Task: estimate the r2SCAN+rVV10 result for C<sub>6</sub>H<sub>13</sub>N<sub>3</sub>O<sub>11</sub>P<sub>2</sub>Zn<sub>2</sub> [P-1].
Answer: electron mass (at 10° from [10−1]) 33 m_e and electron mass (at 6° from the normal to the ac plane) 45 m_e